monoclinic CuF2 by rev-vdW-DF2 (remark: open d shells are described poorly without a U) → maximum phonon frequency without LO-TO splitting 510 cm^-1, E_ZPE 0.047 eV per atom, vibrational entropy S_vib(298 K), per mol f.u. 78.4 J/(mol K)
a free-standing (111) film of 5 cation layers cut from monoclinic (P21/c) HfO2, 2×1 cell, bare by one-shot HSE06 on r²SCAN+rVV10 orbitals and geometries (remark: not checked against measurements) → surface energy σ (mean of both faces) 1.35 J/m², relative energy ΔE referenced to monoclinic P21/c bulk 409.6 meV per cation
amorphous InGaZnO4 with one O atom replaced by Cl, ½Cl2 and ½O2 reservoirs, electron chemical potential at the CBM, O site with Ga/Zn/In bonds of 1.86/1.97/2.21 Å in the defect-free cell by DD-PBE0 (remark: a learned potential made the glass; not checked against measurements; one site in one model) → formation energy in charge state +1 2.60 eV
YSi (Cmcm), complex of one Y atom on an Si site and one Si vacancy by r²SCAN (remark: this method missed its lab check on diffusion in compounds; uses lower magnetic states in which it wasn't relaxed) → effective energy of formation of the defect at 300 °C, stoichiometric crystal 5.24 eV
gas-phase silylation Ir(MeCp)(cod) + SiH4 → Ir(SiH3)(cod) + MeCpH, MeCpH: 1-methylcyclopentadiene, cod: 1,5-cyclooctadiene by ωB97X-D3(BJ) → r_Ir–Si (new bond in product 1) 2.38 angstrom, MBO of the newly formed Ir–Si bond in product 1 0.93, charge on Ir in the first product from Hirshfeld population analysis 0.15 e, length of the newly formed H–C bond in the second product 1.11 angstrom, Mayer bond order of the new H-C bond in the second product 0.92
gaseous SiHMe(OEt)2⁺, doublet, cation of: diethoxy(methyl)silane (DEMS) by ωB97X-D3(BJ) → max. bond angle C-Si-O 103 degrees, minimum bond angle θ(H–Si–O) 114 degrees, max. bond angle H-Si-O 119 degrees, θ(O–Si–O) 118 degrees
perovskite-type SrTiO3 with 2 Y and 1 vacancy, both on the Sr sublattice, per 8 formula units, lowest arrangement found, stress-free, space group Pmm2, pseudocubic axes a ≤ b ≤ c by LDA (remark: not checked against measurements; the cell is polar, so this may be a frozen ferroelectric's response; omits the quantum motion that keeps real SrTiO3 non-polar; includes local shifts around the defects) → ionic polarization P_ion (nominal charges) 37.8 μC/cm2
ZnTe, N interstitial defect (N_i) by r²SCAN+rVV10 (remark: this charge state isn't settled) → nearest-neighbour N–Te distance, charge state +1 1.96 angstrom
the reaction Ru(C6H6)* → Ru* + C6H6* on Al-terminated RuAl(100) by harmonic transition-state theory on r²SCAN+rVV10//rev-vdW-DF2 (remark: the same calculation in rev-vdW-DF2 missed its lab check on barriers; only an estimate, as no saddle converged) → log10 of the forward rate coefficient in s⁻¹ at 200 °C -12.4, log10 of the forward rate coefficient in s⁻¹ at 300 °C -8.0, log10 of the forward rate coefficient in s⁻¹ at 400 °C -4.8, base-10 logarithm of the per-site reverse rate constant in s⁻¹ at 300 °C and unit coverages 6.3
reaction Ta(N(CH3)2)5(NH3)* → Ta(N(CH3)2)5* + NH3* on N-terminated ε-TaN(10-11) by r²SCAN+rVV10//rev-vdW-DF2 (remark: the same calculation in rev-vdW-DF2 missed its lab check) → E_a from the adsorbed reactant 0.07 eV
HfI4 adsorbed on bare α-Al2O3(0001), coverage 0.73 per nm², reacted: split into HfI3 (on Al and O) and I (on Al), 1 Hf-I bond opened by rev-vdW-DF2//r²SCAN+rVV10 (remark: not checked against measurements; other products may be lower) → reactive adsorption energy from the gas (negative if exothermic) -4.78 eV
gas-phase dissociative electron attachment e⁻ + WOCl4(PMe3) → WOCl3(PMe3)⁻ + Cl by PBE0-D3(BJ)//ωB97X-D3(BJ) (remark: not checked against measurements) → thermodynamic threshold (T = 0 K) 0.54 eV